* Sn2Si8GeC [Cm]: LDA (remark: doubtful: it includes the strain energy of another functional's geometry) energy relative to the composition-weighted average of SnSi4C and SnSi4Ge in their P3m1 forms 12.68 meV atom⁻¹